Calculated properties

P at the Σ3 (112)[1$\bar{1}$0] symmetric tilt grain boundary (coherent twin) in bcc Mo (segregant areal density 1.37 nm^-2) was studied in RPBE (remark: the same calculation in r2SCAN missed its lab check), where its segregation energy from its most stable site in bulk Mo (negative if bound) (most stable site) equals -0.43 eV.